{"compound": "Na4WO5", "space_group": "No. 2", "method": "DFT (r2SCAN)", "average on-site force constant of Na [N/m]": 74, "average on-site force constant of W [N/m]": 662, "average on-site force constant of O [N/m]": 213}
{"compound": "AgZnNi2F8", "space_group": "No. 12", "method": "r²SCAN+U", "average on-site force constant of Ag [N/m]": 225, "average on-site force constant of Zn [N/m]": 172, "average on-site force constant of Ni [N/m]": 216, "average on-site force constant of F [N/m]": 111}
{"compound": "Na2CaP4O12", "space_group": "No. 125", "method": "DFT (r2SCAN)", "average on-site force constant of Na [N/m]": 61, "average on-site force constant of Ca [N/m]": 109, "average on-site force constant of P [N/m]": 1027, "average on-site force constant of O [N/m]": 384}
{"compound": "SrCu2O4", "space_group": "No. 88", "method": "DFT (r2SCAN)", "average on-site force constant of Sr [N/m]": 126, "average on-site force constant of Cu [N/m]": 394, "average on-site force constant of O [N/m]": 216}
{"compound": "BiIn2GaS6", "space_group": "P21/m", "method": "r²SCAN+rVV10", "average on-site force constant of Bi [N/m]": 114, "average on-site force constant of In [N/m]": 128, "average on-site force constant of Ga [N/m]": 175, "average on-site force constant of S [N/m]": 120}
{"compound": "Sr2BiNiO6", "space_group": "No. 87", "method": "r²SCAN+U", "average on-site force constant of Sr [N/m]": 101, "average on-site force constant of Bi [N/m]": 444, "average on-site force constant of Ni [N/m]": 299, "average on-site force constant of O [N/m]": 145}
{"compound": "FePd2O6", "space_group": "P-31m", "method": "r²SCAN+rVV10", "average on-site force constant of Fe [N/m]": 282, "average on-site force constant of Pd [N/m]": 582, "average on-site force constant of O [N/m]": 216}
{"compound": "Cd2ZnTe2Se", "space_group": "No. 36", "method": "r²SCAN+rVV10", "average on-site force constant of Cd [N/m]": 80, "average on-site force constant of Zn [N/m]": 88, "average on-site force constant of Te [N/m]": 112, "average on-site force constant of Se [N/m]": 122}
{"compound": "Sr3AgF7", "space_group": "No. 63", "method": "DFT (r2SCAN)", "average on-site force constant of Ag [N/m]": 69, "average on-site force constant of Sr [N/m]": 129, "average on-site force constant of F [N/m]": 70}
{"compound": "AgCu2PS4", "space_group": "No. 121", "method": "DFT (r2SCAN)", "average on-site force constant of Ag [N/m]": 49, "average on-site force constant of Cu [N/m]": 58, "average on-site force constant of P [N/m]": 298, "average on-site force constant of S [N/m]": 157}
{"compound": "BaBiAlO4", "space_group": "No. 11", "method": "DFT (r2SCAN)", "average on-site force constant of Ba [N/m]": 93, "average on-site force constant of Bi [N/m]": 279, "average on-site force constant of Al [N/m]": 447, "average on-site force constant of O [N/m]": 196}
{"compound": "Cs3B6H12Se4Br", "space_group": "P63mc", "method": "DFT (r2SCAN)", "average on-site force constant of Cs [N/m]": 21, "average on-site force constant of B [N/m]": 392, "average on-site force constant of H [N/m]": 147, "average on-site force constant of Se [N/m]": 240, "average on-site force constant of Br [N/m]": 23}
{"compound": "Ba3GeS5", "space_group": "I4/mcm", "method": "r²SCAN+rVV10", "average on-site force constant of Ba [N/m]": 64, "average on-site force constant of Ge [N/m]": 282, "average on-site force constant of S [N/m]": 104}
{"compound": "YScCF2", "space_group": "No. 156", "method": "DFT (r2SCAN)", "average on-site force constant of Y [N/m]": 216, "average on-site force constant of Sc [N/m]": 155, "average on-site force constant of C [N/m]": 173, "average on-site force constant of F [N/m]": 100}
{"compound": "Bi(HSeO3)(SeO3)", "space_group": "No. 9", "method": "r²SCAN+rVV10", "average on-site force constant of Bi [N/m]": 183, "average on-site force constant of H [N/m]": 223, "average on-site force constant of Se [N/m]": 530, "average on-site force constant of O [N/m]": 249}
{"compound": "monoclinic CsHSO4", "method": "DFT (r2SCAN)", "average on-site force constant of Cs [N/m]": 30, "average on-site force constant of H [N/m]": 206, "average on-site force constant of S [N/m]": 1259, "average on-site force constant of O [N/m]": 392}